First-principles data

| Crystal | Space group | Method | Electronic contribution to the dielectric constant from r2SCAN |
|---|---|---|---|
| VTaAl2N4 | Pmmn | r2SCAN | 12.57 |